First-principles data

At the r2SCAN+rVV10 level, the reaction 1/2 F2(g) → F(surface) on F-covered Cu(110) at a coverage of 2.8 F atoms/nm², starting from the clean surface (in-plane supercell area: 0.72 nm2) (remark: this method missed its lab check) shows a cumulative average reaction energy up to this coverage, starting from zero of -3.46 eV and a coverage-averaged reaction energy, 1.4 nm⁻² → this coverage of -3.46 eV.

At the HSE06//r2SCAN+rVV10 level, the reaction OH(surface) + HF(g) → F(surface) + H2O(g) on hydroxylated anatase TiO2(001), with 4.7 terminal OH per nm², after replacing 3.1 OH per nm² by F (1.28 nm² cell) (remark: not checked against measurements; a rebuilt layer, which a real surface needn't reach) shows a cumulative average reaction energy up to this coverage, starting from zero of -0.42 eV and a coverage-averaged reaction energy, 1.6 nm⁻² → this coverage of -0.38 eV.

At the RPBE//r2SCAN+rVV10 level, the reaction OH(surface) + 1/2 F2(g) → F(surface) + 1/2 O2(g) + 1/2 H2(g) on Si(100)-(2×1), with one OH and one H on each dimer, and every OH on the same side of the row, after replacing 1.7 OH per nm² by F (1.18 nm² cell) (remark: r2SCAN+rVV10 missed its lab check on metals) shows a cumulative average reaction energy up to this coverage, starting from zero of -0.73 eV.

At the r2SCAN+rVV10 level, the reaction 1/2 Cl2(g) → Cl(surface) on Cl-covered Al(110) at a coverage of 6.7 Cl atoms/nm², starting from the clean surface (in-plane supercell area: 0.90 nm2) (remark: this method missed its lab check) shows a cumulative average reaction energy up to this coverage, starting from zero of -2.49 eV and a coverage-averaged reaction energy, 4.4 nm⁻² → this coverage of -2.46 eV.

According to r2SCAN+rVV10, the reaction N(surface) + 3 HCl(g) → 3 Cl(surface) + NH3(g) on initially bare AlN(10-10), after replacing 3.2 N per nm² by 3 Cl each (in-plane supercell area: 0.93 nm2) (remark: not checked against measurements) has a cumulative average reaction energy up to this coverage, starting from zero of -4.35 eV and a coverage-averaged reaction energy, 2.2 nm⁻² → this coverage of -2.75 eV.

According to rev-vdW-DF2//r2SCAN+rVV10, the reaction OH(surface) + HCl(g) → Cl(surface) + H2O(g) on Si0.5Ge0.5(100), with OH on each dimer's Si and H on its Ge, on alternate sides of the row, after replacing 2.4 OH per nm² by Cl (in-plane supercell area: 1.23 nm2) (remark: r2SCAN+rVV10 missed its lab check on metals; one random arrangement of the alloy) has a cumulative average reaction energy up to this coverage, starting from zero of -0.25 eV and a coverage-averaged reaction energy, 1.6 nm⁻² → this coverage of -0.25 eV.

At the HSE06//r2SCAN+rVV10 level, the reaction HF(g) → HF(surface, split or whole) on hydroxylated monoclinic HfO<sub>2</sub>(001) with 7.6×10¹⁴ bridging OH/cm², after adsorbing 5.7×10¹⁴ HF/cm² (in-plane supercell area: 1.05 nm2) (remark: not checked against measurements; a rebuilt layer, which a real surface needn't reach) shows a cumulative average reaction energy up to this coverage, starting from zero of -1.27 eV and a coverage-averaged reaction energy, 3.8 nm⁻² → this coverage of -1.10 eV.

At the r2SCAN+rVV10 level, the reaction NH2(surface) + HCl(g) → Cl(surface) + NH3(g) on rearranged form of α-cristobalite SiO2(101) with NH2, after replacing 1.2 NH2 per nm² by Cl (in-plane supercell area: 1.63 nm2) (remark: not checked against measurements; the surface is metastable, as it has a lower form) shows a cumulative average reaction energy up to this coverage, starting from zero of -0.31 eV and a coverage-averaged reaction energy, 0.6 nm⁻² → this coverage of -0.35 eV.

According to rev-vdW-DF2//r2SCAN+rVV10, the reaction HF(g) → F(surface) + 1/2 H2(g) on O-precovered Ru(0001) (θ_O = 0.25 ML, hcp hollows, 2×2) with F adsorbed at 11.9 atoms/nm² (in-plane supercell area: 1.01 nm2) (remark: r2SCAN+rVV10 missed its lab check; a rebuilt layer, which a real surface needn't reach) has a cumulative average reaction energy up to this coverage, starting from zero of 0.14 eV.

According to r2SCAN+rVV10, the reaction F(g) → F(surface) on InP(110) + 4.1 F/nm² (adsorbed on the bare surface) (in-plane supercell area: 1.47 nm2) (remark: this method missed its lab check on metals; a rebuilt layer, which a real surface needn't reach) has a cumulative average reaction energy up to this coverage, starting from zero of -4.36 eV.

At the rev-vdW-DF2//r2SCAN+rVV10 level, the reaction 1/2 N2(g) → N(surface) on NiAl(110) + 4.3 N/nm² (adsorbed on the bare surface) (in-plane supercell area: 0.92 nm2) (remark: r2SCAN+rVV10 missed its lab check; a rebuilt layer, which a real surface needn't reach) shows a cumulative average reaction energy up to this coverage, starting from zero of -0.27 eV and a coverage-averaged reaction energy, 1.1 nm⁻² → this coverage of -0.23 eV.

According to rev-vdW-DF2//r2SCAN+rVV10, the reaction H(g) → H(surface) on rearranged form of bare C54-TiSi2(001), after adsorbing 7.7 H per nm² (in-plane supercell area: 1.57 nm2) (remark: not checked against measurements; a rebuilt layer, which a real surface needn't reach) has a cumulative average reaction energy up to this coverage, starting from zero of -2.61 eV.